Calculated properties

orthorhombic HfSi(110) on rhombohedral LiRhO2(0001) by r²SCAN+rVV10 with HSE06 band edges (remark: this method failed a lab check: a barrier's change between two metals on one substrate) => electron barrier 1.16 eV, hole barrier 2.22 eV
cubic Ir(110) on tetragonal SnO2(100) by r²SCAN+rVV10 with HSE06 band edges (remark: this method failed a lab check: a barrier's change between two metals on one substrate) => electron barrier 0.356 eV, hole barrier 2.50 eV
amorphous Ta0.6Zr0.4O2.3 on GaN by r²SCAN with hybrid band edges (remark: a learned potential made the glass; this method failed a lab check: barrier for electrons) => electron barrier 1.30 eV
tetragonal FePt(101) on orthorhombic Si2N2O(110) by r²SCAN+rVV10 with HSE06 band edges (remark: this method failed a lab check: a barrier's change between two metals on one substrate) => electron barrier 4.06 eV, hole barrier 2.59 eV
cubic Nb(110) on orthorhombic KO(111), lattice match 3 by r²SCAN+rVV10 with HSE06 band edges (remark: this method failed a lab check: a barrier's change between two metals on one substrate) => electron barrier 3.30 eV, hole barrier 0.940 eV
cubic NdSe(100) on hexagonal SrAgP(10-14), lattice match 2 by r²SCAN+rVV10 with HSE06 band edges (remark: this method failed a lab check: a barrier's change between two metals on one substrate; 4f levels left out) => electron barrier 0.729 eV, hole barrier 0.214 eV
cubic Co2FeGa(111) on cubic BN(110) by r²SCAN+rVV10 with HSE06 band edges (remark: this method failed a lab check: a barrier's change between two metals on one substrate) => electron barrier 2.97 eV, hole barrier 2.82 eV
ZnTe(001) contacted by IrGe by r²SCAN with HSE06 band edges (remark: this method failed a lab check: a barrier's change between two contacts on one III–V crystal; this method failed a lab check: a barrier's change between two nitrides or other such compounds on Si or Ge) => electron barrier 1.53 eV, hole barrier 0.432 eV
GeO2 gate dielectric on GaN by r²SCAN with hybrid band edges (remark: a learned potential made the glass; this method failed a lab check: barrier for electrons) => electron barrier 1.08 eV
rhombohedral Bi(0001) on tetragonal Ca4P2O(101) by r²SCAN+rVV10 with HSE06 band edges (remark: this method failed a lab check: a barrier's change between two metals on one substrate) => electron barrier 1.11 eV, hole barrier 0.927 eV
tetragonal TaRu(101) on cubic CeO2(110) by r²SCAN+rVV10 with HSE06 band edges (remark: this method failed a lab check: a barrier's change between two metals on one substrate) => electron barrier 0.682 eV, hole barrier 2.80 eV
cubic Al(100) on cubic Bi12GeO20(100) by r²SCAN+rVV10 with HSE06 band edges (remark: this method failed a lab check: a barrier's change between two metals on one substrate) => electron barrier 0.389 eV, hole barrier 2.98 eV
cubic Al(111) on monoclinic NiPS3(001) by r²SCAN+rVV10 with HSE06 band edges (remark: this method failed a lab check: a barrier's change between two metals on one substrate) => electron barrier 0.967 eV, hole barrier 2.03 eV
cubic Nb3Sn(111) on trigonal MgBe2N2(0001) by r²SCAN+rVV10 with HSE06 band edges (remark: this method failed a lab check: a barrier's change between two metals on one substrate) => electron barrier 2.86 eV, hole barrier 2.56 eV
cubic Rh(100) on tetragonal AgLaOS(001) by r²SCAN+rVV10 with HSE06 band edges (remark: this method failed a lab check: a barrier's change between two metals on one substrate) => electron barrier 0.192 eV, hole barrier 2.20 eV
cubic YP(100) on tetragonal HgCdTe2(001) [zincblende (100)] by r²SCAN+rVV10 with HSE06 band edges (remark: this method failed a lab check: a barrier's change between two metals on one substrate) => electron barrier 0.127 eV, hole barrier 0.305 eV